AsIn2N (space group R3m)
functional: DFT-r2SCAN
crystal density: 6.149 g/cm^3
nearest-neighbor distance averaged over all atoms: 2.297 Å
lattice parameter a: 3.888 Å
unit-cell edge length c: 19.72 Å
average N-site bond length (4 nearest neighbors): 2.277 Å

Zr4SeS (space group P-6m2)
functional: DFT-r2SCAN
crystal density: 6.218 g/cm^3
nearest-neighbor distance averaged over all atoms: 2.715 Å
lattice parameter a: 3.479 Å
unit-cell edge length c: 12.13 Å
mean distance between the Zr site and its first-shell neighbors: 3.105 Å

Ba4Bi3Zn3 (space group Cm)
functional: DFT-PBEsol
crystal density: 6.737 g/cm^3
nearest-neighbor distance averaged over all atoms: 2.986 Å
lattice parameter a: 8.833 Å
lattice parameter b: 10.30 Å
unit-cell edge length c: 8.007 Å
β (conventional cell): 111.7 °

LuNaO2 (space group P63/mmc)
functional: DFT-r2SCAN
crystal density: 7.216 g/cm^3
nearest-neighbor distance averaged over all atoms: 2.304 Å
lattice parameter a: 3.307 Å
unit-cell edge length c: 11.18 Å
average Lu-site bond length (6 nearest neighbors): 2.235 Å

RbTe2Y (space group R3m)
functional: DFT-r2SCAN
crystal density: 4.714 g/cm^3
nearest-neighbor distance averaged over all atoms: 3.246 Å
lattice parameter a: 4.501 Å
unit-cell edge length c: 25.88 Å
average Rb-site bond length (6 nearest neighbors): 3.673 Å

BrHHg (space group P1)
functional: rVV10
crystal density: 6.051 g/cm^3
nearest-neighbor distance averaged over all atoms: 2.094 Å
lattice parameter a: 4.082 Å
lattice parameter b: 4.086 Å
unit-cell edge length c: 10.69 Å
average Br-site bond length (9 nearest neighbors): 3.200 Å

BeNa2SnS4 (space group I-4)
functional: DFT-r2SCAN
crystal density: 2.788 g/cm^3
nearest-neighbor distance averaged over all atoms: 2.323 Å
lattice parameter a: 6.304 Å
unit-cell edge length c: 9.051 Å
average Na-site bond length (4 nearest neighbors): 2.783 Å

SnTe (tin telluride) (space group Cmc21)
functional: r²SCAN+rVV10
crystal density: 6.328 g/cm^3
nearest-neighbor distance averaged over all atoms: 2.928 Å
lattice parameter a: 4.476 Å
lattice parameter b: 12.35 Å
unit-cell edge length c: 4.675 Å
average Sn-site bond length (4 nearest neighbors): 3.110 Å
experimental value: SnTe (Fm-3m): density = 6.48 g/cm³

Ca3STe2 (space group I4/mmm)
functional: DFT-r2SCAN
crystal density: 3.810 g/cm^3
nearest-neighbor distance averaged over all atoms: 2.971 Å
lattice parameter a: 4.388 Å
unit-cell edge length c: 18.45 Å
average Ca-site bond length (6 nearest neighbors): 3.097 Å

Hg2Mn2S3Te (space group Pm)
functional: DFT-r2SCAN
crystal density: 6.133 g/cm^3
nearest-neighbor distance averaged over all atoms: 2.459 Å
lattice parameter a: 6.359 Å
lattice parameter b: 4.002 Å
unit-cell edge length c: 7.820 Å
β (conventional cell): 91.56 °

BiInO3 (bismuth indate) (space group R3c)
functional: DFT-r2SCAN
crystal density: 8.518 g/cm^3
nearest-neighbor distance averaged over all atoms: 2.151 Å
lattice parameter a: 5.862 Å
unit-cell edge length c: 14.61 Å
average In-site bond length (6 nearest neighbors): 2.188 Å

PdPtSe2 (space group Pmmm)
functional: DFT-r2SCAN
crystal density: 8.755 g/cm^3
nearest-neighbor distance averaged over all atoms: 2.441 Å
lattice parameter a: 3.668 Å
lattice parameter b: 3.672 Å
unit-cell edge length c: 6.470 Å
average Se-site bond length (4 nearest neighbors): 2.446 Å

CaMgO6SrTe (space group Cm)
functional: DFT-r2SCAN
crystal density: 5.156 g/cm^3
nearest-neighbor distance averaged over all atoms: 2.035 Å
lattice parameter a: 9.578 Å
lattice parameter b: 5.549 Å
unit-cell edge length c: 5.578 Å
β (conventional cell): 125.3 °

SSe2Y2 (space group C2/m)
functional: DFT-r2SCAN
crystal density: 4.391 g/cm^3
nearest-neighbor distance averaged over all atoms: 2.781 Å
lattice parameter a: 6.959 Å
lattice parameter b: 12.20 Å
unit-cell edge length c: 6.862 Å
β (conventional cell): 107.2 °

Hf3TaPd2 (space group P4mm)
functional: DFT-r2SCAN
crystal density: 13.66 g/cm^3
nearest-neighbor distance averaged over all atoms: 2.854 Å
lattice parameter a: 3.156 Å
unit-cell edge length c: 11.34 Å
average Ta-site bond length (14 nearest neighbors): 3.059 Å

CaIn2Sn8Sr (space group C2/m)
functional: DFT-PBEsol
crystal density: 6.553 g/cm^3
nearest-neighbor distance averaged over all atoms: 3.088 Å
lattice parameter a: 8.225 Å
lattice parameter b: 10.53 Å
unit-cell edge length c: 8.288 Å
β (conventional cell): 112.7 °